Computed values

Q: What does DFT (r2SCAN) give for barium iridium zinc oxide (Ba2IrZnO6) in Fm-3m (-2% biaxial strain parallel to (001)) (remark: not the ground state)?
A: The net spin moment is 0.30 μB per atom.

Q: What does DFT (PBEsol) give for RhPtNi2Cu4 in Fmm2?
A: The net spin moment is 0.17 μB per atom.

Q: What does optB88-vdW give for the Mn-Sn-Ni compound Mn2SnNi9 in P-3m1?
A: The net spin moment is 0.80 μB per atom.

Q: What does HSEsol give for the Mn-Cu-Ga compound MnCuGa in P6_3/mmc (+0.8% biaxial strain parallel to (11-20))?
A: The net spin moment is 1.31 μB per atom.

Q: What does r2SCAN+SOC give for the Mn-Fe compound MnFe3 in Pm-3m?
A: The net spin moment is 3.04 μB per atom.

Task: estimate the hybrid DFT (HSE06) result for FePb2 in I4/mcm.
Answer: net spin moment 1.00 μB per atom

Task: estimate the hybrid DFT (HSE06) result for L12 Ni3Mn in Pm-3m (-1% strain applied along the [001] axis).
Answer: net spin moment 1.46 μB per atom
Measurements on unstrained Ni3Mn (Cu3Au type (L1_2), Pm-3m) find a saturation moment per atom of 1.02 μB.

Q: What does hybrid DFT (HSE06) give for the Nb-Cu-Co compound NbCuCo4 in F-43m?
A: The net spin moment is 1.03 μB per atom.

Q: What does r2SCAN+rVV10 give for the Y-Co-Ga compound Y3Co2Ga in P4/mmm (-2.25% biaxial strain parallel to (001))?
A: The net spin moment is 0.21 μB per atom.

Task: estimate the rVV10 result for PtVS3Te in P3m1 (same cell size and shape as SnPtS3Te).
Answer: net spin moment 0.21 μB per atom

Task: estimate the r2SCAN+rVV10 result for LuCoPO in P4/nmm (-1.5% biaxial strain in the (001) plane).
Answer: net spin moment 0.12 μB per atom

Q: What does HISS give for Gd3ScO in Pm-3m (+2.4% biaxial strain in the (001) plane, other dimensions held) (remark: not the ground state)?
A: The net spin moment is 4.97 μB per atom.